CoNiCd2Sb8 (P-1) by TPSS => density of states within about 0.4 eV of the Fermi energy 0.606 states/eV per atom
NbWSSe3 (Pm), Cl substituting for Se (site 1 of 6), 8.33% Cl by r2SCAN+rVV10 (remark: doubtful) => density of states within about 0.4 eV of the Fermi energy 0.362 states/eV per atom
SnSi2Ge3 (P3m1, #156), phosphorus-on-germanium substitution (next to 3 Si and 1 Sn), 8.33% P doping by DFT (PBE) (remark: doubtful: the average over energy may be far from the value at the Fermi level itself, and can even change the other way) => density of states within about 0.4 eV of the Fermi energy 0.173 states/eV per atom
WN (P63mc) by DFT (PBEsol) => density of states within about 0.4 eV of the Fermi energy 0.661 states/eV per atom